Computed values

trigonal intermetallic Zn2Al (P-3m1) | GGA-PBEsol | crystallographic density D_x 5.88 g cm⁻³ | decomposition energy ΔE_d (compound minus competing phases) 15 meV per atom | D(E_F) 0.25 per eV per atom
rhombohedral hafnium telluride (HfTe8) (R-3) | r2SCAN+rVV10 | crystallographic density D_x 6.62 g cm⁻³ | decomposition energy ΔE_d (compound minus competing phases) 76 meV per atom | E_coh per atom 3.23 eV/atom
monoclinic cerium platinum hafnium oxide (Ce8Pt2HfO20) (C2) | r2SCAN+U | crystallographic density D_x 8.13 g cm⁻³ | decomposition energy ΔE_d (compound minus competing phases) 51 meV per atom
triclinic Ba18Y11IrMo6O54 (P-1) | r2SCAN meta-GGA | crystallographic density D_x 6.16 g cm⁻³ | decomposition energy ΔE_d (compound minus competing phases) 24 meV per atom | E_coh per atom 6.16 eV/atom
orthorhombic yttrium aluminum telluride (YAlTe3) (Cmc21) | r2SCAN+rVV10 | crystallographic density D_x 4.83 g cm⁻³ | decomposition energy ΔE_d (compound minus competing phases) 23 meV per atom | E_coh per atom 4.20 eV/atom
tetragonal intermetallic HfZr2Ru2Pd2 (I4/mmm) | r2SCAN meta-GGA | crystallographic density D_x 10.75 g cm⁻³ | decomposition energy ΔE_d (compound minus competing phases) 34 meV per atom | E_coh per atom 6.26 eV/atom | D(E_F) 0.41 per eV per atom
tetragonal lanthanum cerium nickel oxide (La2CeNiO6) (P4/mmm) | r2SCAN+U | crystallographic density D_x 6.71 g cm⁻³ | decomposition energy ΔE_d (compound minus competing phases) 78 meV per atom
monoclinic Rb8FeSb7S16 (C2) | r2SCAN+rVV10 | crystallographic density D_x 3.45 g cm⁻³ | decomposition energy ΔE_d (compound minus competing phases) 47 meV per atom | E_coh per atom 3.36 eV/atom